DFT results

amorphous Ga-Zn oxide (Ga:Zn = 5:1), Ga atom (bonded to 4 O at 1.83 to 1.86 Å), defect-free, quenched sample 3 by r2SCAN with semicore states (remark: such values missed their lab check; a learned potential made the glass) → NQCC C_Q for Ga-71 4.1 MHz
Ga2O3 in the amorphous state, Ga atom (bonded to 4 O; 3.67 Å from the defect) at an O vacancy with one H 2.4 Å away (charge -1; as H on metal; the missing O was bonded to 4 Ga; the metals nearest to the vacant site are Ga at 1.2 Å, Ga at 1.5 Å, Ga at 3.2 Å, Ga at 3.4 Å and Ga at 3.4 Å) by LAK on r2SCAN geometries (remark: such values missed their lab check; a learned potential made the glass; metals trap two of the electrons) → NQCC C_Q for Ga-71 15.0 MHz
amorphous In-Ga-O with In:Ga = 1:5, Ga atom (bonded to 5 O; 3.41 Å from the defect) at interstitial H (charge -1; as a hydroxyl; nearest metals Ga at 2.4 Å, Ga at 2.7 Å, In at 2.7 Å, Ga at 2.8 Å and In at 3.2 Å) by r2SCAN (remark: such values missed their lab check; a learned potential made the glass; it may ionize in a larger cell; metals trap two of the electrons, and in HSE06 such forms are almost never as stable as charge +1) → NQCC C_Q for Ga-71 22.8 MHz, η (EFG) 0.46
amorphous phase of In-Ga-Zn-O with 1:4:1 cation stoichiometry, Ga atom (with a share of the trapped electrons; neighbours O at 1.91, 1.93 and 1.97 Å; nearest metal Zn at 2.56 Å; 3.16 Å from the defect) at interstitial H (charge -1; as a hydroxyl; nearest metals Ga at 2.4 Å, Ga at 2.6 Å, Zn at 2.7 Å, Ga at 2.8 Å and In at 3.0 Å) by LAK on r2SCAN geometries (remark: such values missed their lab check; a learned potential made the glass; it may ionize in a larger cell; metals trap two of the electrons, and in HSE06 such forms are almost never as stable as charge +1) → NQCC C_Q for Ga-71 -17.9 MHz, η (EFG) 0.33